First-principles data

MgHf2Pt2 (space group Immm) by WC => average DOS within approximately ±0.2 eV of the Fermi level 0.748 states/eV per atom
TiCu2Si (space group F-43m) by r²SCAN => average DOS within approximately ±0.2 eV of the Fermi level 0.542 states/eV per atom, average Fermi velocity 3.475 10⁵ m/s, ħω_p (directional average) 3.979 eV, ρ × λ (directional average) 13.33 10⁻¹⁶ Ω m²
Al3NSb2 (space group I-4m2) by AM05 => average DOS within approximately ±0.2 eV of the Fermi level 0.188 states/eV per atom
Y2ScNiCu2Al3 (space group Amm2) by HSE12s => average DOS within approximately ±0.2 eV of the Fermi level 0.590 states/eV per atom
Ge4C (space group R3m) by r2SCAN+SOC => average DOS within approximately ±0.2 eV of the Fermi level 0.090 states/eV per atom
Sc2Ni4BCSi2 (space group Amm2) by GGA-PBEsol => average DOS within approximately ±0.2 eV of the Fermi level 0.685 states/eV per atom, Voigt–Reuss–Hill shear modulus 88.78 GPa, Hill-averaged Young's modulus 230.9 GPa, VRH Poisson's ratio 0.300, v_L (polycrystal) 7.269 km s⁻¹, transverse elastic wave velocity in the polycrystal 3.884 km s⁻¹
Zr6AlC (space group R-3), lattice parameters set to Zr6AlO values by HSE06 => average DOS within approximately ±0.2 eV of the Fermi level 0.734 states/eV per atom
ordered Sn0.3Ge0.7 (space group R3m) by GGA-PBEsol => average DOS within approximately ±0.2 eV of the Fermi level 0.111 states/eV per atom
MnPd7 (space group Fm-3m), lattice parameters set to MnFe7 values by WC => average DOS within approximately ±0.2 eV of the Fermi level 1.170 states/eV per atom, spin polarisation of the electronic states near the Fermi level -0.36 %, maximum site-projected spin moment 3.875 μ_B
Sc4S (space group R-3m) by HSE06 => average DOS within approximately ±0.2 eV of the Fermi level 0.968 states/eV per atom
Ga5N4Sb (space group R3m) by HSE06 (remark: doubtful) => average DOS within approximately ±0.2 eV of the Fermi level 0.088 states/eV per atom
TaPt (space group Pmma), uniaxial strain ε = +2% along [001] by vdW-DF2 => average DOS within approximately ±0.2 eV of the Fermi level 1.011 states/eV per atom, average Fermi velocity 3.418 10⁵ m/s, E(ε) − E(0) 5.305 meV/atom, uniaxial tensile stress (negative in compression) 4.545 GPa
CdCu2Zn2Se5 (space group R3m) by GGA-PBEsol => average DOS within approximately ±0.2 eV of the Fermi level 0.480 states/eV per atom
2H-TaSe2 (space group P63/mmc), +1.6% uniaxial strain along [1-100], other dimensions held by rev-vdW-DF2 => average DOS within approximately ±0.2 eV of the Fermi level 0.842 states/eV per atom, E(ε) − E(0) 2.720 meV/atom, uniaxial tensile stress (negative in compression) 2.394 GPa
Ti4N2AsSb (space group P-6m2) by mBEEF => average DOS within approximately ±0.2 eV of the Fermi level 0.518 states/eV per atom
SrFe2Sb2 (space group P-3m1), on the lattice of SrMn2Sb2 by r²SCAN (remark: doubtful: it relaxed to a cell whose proportions differ from the given one's by over 8%) => average DOS within approximately ±0.2 eV of the Fermi level 0.776 states/eV per atom, spin polarisation of the electronic states near the Fermi level -49.28 %, maximum site-projected spin moment 3.398 μ_B
BaSrAuGa (space group R3m), lattice parameters set to BaSrIrGa values by r2SCAN+rVV10 => average DOS within approximately ±0.2 eV of the Fermi level 0.848 states/eV per atom, average Fermi velocity 3.027 10⁵ m/s
ScPdAg4 (space group F-43m) by r2SCAN+SOC => average DOS within approximately ±0.2 eV of the Fermi level 0.688 states/eV per atom
TiV3C2P2 (space group P3m1) by vdW-DF-cx => average DOS within approximately ±0.2 eV of the Fermi level 0.364 states/eV per atom
Sn2Si3C3 (space group Pm), +1% equibiaxial strain in (100), other strain components zero by optB88-vdW => average DOS within approximately ±0.2 eV of the Fermi level 0.190 states/eV per atom
hcp Al, uniaxial strain ε = +1.6% along [0001] by LDA => average DOS within approximately ±0.2 eV of the Fermi level 0.408 states/eV per atom, average Fermi velocity 15.15 10⁵ m/s, uniaxial tensile stress (negative in compression) 0.926 GPa
MgScIrNi (space group F-43m) by HISS => average DOS within approximately ±0.2 eV of the Fermi level 0.258 states/eV per atom, average Fermi velocity 5.689 10⁵ m/s, Voigt–Reuss–Hill shear modulus 48.83 GPa, Hill-averaged Young's modulus 131.3 GPa, elastic stiffness c11 171.2 GPa, elastic stiffness c12 125.5 GPa
Nd2AuZnSi2 (space group P-6m2), 2 GPa by optB88-vdW+U+SOC => average DOS within approximately ±0.2 eV of the Fermi level 0.664 states/eV per atom, maximum site-projected spin moment 2.900 μ_B, largest magnitude of the atomic orbital moment μ_L 1.407 μ_B
La3AlO (space group P4/mmm) by HSE06 => average DOS within approximately ±0.2 eV of the Fermi level 0.621 states/eV per atom